DFT results

r2SCAN run on Sc3Ru2In3 [P-62m], substitutional gallium impurity at the indium site, 1 in 9 finished: substitution energy = -0.05 eV
r2SCAN run on Cd7Se2Te5 [R3m], substitutional gold impurity at the cadmium site (site 4 of 7), 1 in 21 finished: substitution energy = 2.25 eV
LDA run on Ti2Rh6B [Fm-3m], Ta substituting for Ti, 1 in 8 (remark: doubtful: it includes the strain energy of another functional's geometry) finished: substitution energy = 0.29 eV
SG4 run on CdHg3ZnTe5 [R3m], substitutional antimony impurity at the tellurium site (site 4 of 5), 1 in 20 (remark: doubtful: it includes the strain energy of another functional's geometry) finished: substitution energy = 1.31 eV
r²SCAN+D3(BJ)-ATM run on Sc12ZrIn3 [P4/mmm], substitutional zinc impurity at the indium site (site 2 of 2), 1 in 6 (remark: doubtful: it includes the strain energy of another functional's geometry) finished: substitution energy = 1.01 eV
LDA run on P4N6O [Pnnm], substitutional arsenic impurity at the phosphorus site (next to 4 N), 1 in 16 (remark: doubtful: it includes the strain energy of another functional's geometry) finished: substitution energy = 3.33 eV
PBEsol run on BaZrAs2O8 [P-3], Ge substituting for As, 1 in 6 finished: substitution energy = 1.16 eV
PET-OMat-S (machine-learned potential) run on cubic TiS2 [Fd-3m], substitutional hafnium impurity at the titanium site, 1 in 16 finished: substitution energy = -0.83 eV
r²SCAN+SOC run on Cu2CdSnS4 [Pmn21], substitutional bismuth impurity at the cadmium site, 1 in 4 (remark: doubtful: it includes the strain energy of another functional's geometry) finished: substitution energy = 2.53 eV
PET-OMat-S (machine-learned potential) run on WMoS2Te2 [R3m], substitutional chromium impurity at the molybdenum site, 1 in 4 (remark: doubtful: it includes the strain energy of another functional's geometry) finished: substitution energy = 0.69 eV
PBEsol run on Hf6Zr2Mn [P-62m], Ta substituting for Zr, 1 in 6 finished: substitution energy = 0.28 eV
PET-OMat-S (machine-learned potential) run on Mg3Sc2SiO8 [Cm], substitutional copper impurity at the magnesium site (site 1 of 3), 1 in 6 finished: substitution energy = 4.79 eV
HSE06 run on D022 NbAl3 [I4/mmm], Re substituting for Nb, 1 in 9 finished: substitution energy = 1.63 eV
optB88-vdW run on Sr2Zn2As3 [C2/m], Ga substituting for Zn (site 1 of 2), 1 in 12 (remark: doubtful: it includes the strain energy of another functional's geometry) finished: substitution energy = 0.45 eV
r2SCAN run on HfGa7 [Fm-3m], substitutional tin impurity at the gallium site (next to 12 Ga), 1 in 28 finished: substitution energy = 0.61 eV
r²SCAN+SOC run on BaCaGe [Pnma], Bi substituting for Ca, 1 in 8 finished: substitution energy = 0.75 eV